Calculated properties

compound & symmetry & system & functional & remark & result \\
\hline
ZnGa2Te4 (zinc gallium telluride) & I-4 & temperature: 300, mass of: Zn, mass: 200.6 & Boltzmann equation in PET-MAD, on a structure that the potential relaxed and DFT didn't, with Zn's mass set to 200.6 & - & share of the lattice thermal conductivity that is tunnelling between modes at 300 K by the Boltzmann equation in a learned potential, with one element's mass changed 0.75 %; share of the heat-carrying phonons' scattering that is by four-phonon collisions at 300 K by the Boltzmann equation in a learned potential, with one element's mass changed 7.9 %; free path beyond which half of the heat is carried at 300 K by the Boltzmann equation in a learned potential, with one element's mass changed 107.7 nm; lattice thermal conductivity along a at 300 K by the Boltzmann equation in a learned potential, with one element's mass changed 4.42 W/(m K); lattice thermal conductivity along b at 300 K by the Boltzmann equation in a learned potential, with one element's mass changed 4.42 W/(m K); lattice thermal conductivity along c at 300 K by the Boltzmann equation in a learned potential, with one element's mass changed 4.20 W/(m K) \\
Pt2Ga & Fm-3m & - & r2SCAN meta-GGA & - & energy of formation -0.57 eV per atom \\
sillenite-type Bi12TiO20 & - & gap: HSE06, wavelength: 589, thickness: 500 & an independent-particle absorption spectrum with spin-orbit coupling (r²SCAN, with HSE06's shift) & - & theoretical height of the onset of absorption above the band gap with spin-orbit coupling 0.28 eV; refractive index at 589 nm with spin-orbit coupling 2.50; birefringence at 589 nm with spin-orbit coupling 0.000 \\
anti-rutile dititanium nitride & - & - & r2SCAN meta-GGA & - & net moment 0.00 μB per atom \\
Tl2HfF6 & P-3m1 & - & r²SCAN+rVV10 & - & energy of formation -3.18 eV per atom \\
CaAuAl & Pnma & - & r²SCAN, for the best-conducting or the mean polarisation & above a zero of ε1 at 1.92 eV that is too damped to count & energy of the lowest plasmon for the best-conducting or the mean polarisation 12.65 eV \\
Rb3PO4 (trirubidium phosphate) & Pnma & - & r2SCAN meta-GGA & - & density 3.83 g/cm³; energy above competing phases -200 meV/atom; cohesive energy 4.48 eV/atom \\
La4Ir2Sn3Ge2 & C2/m & - & r2SCAN meta-GGA & - & volume 25.7 Å³ per atom \\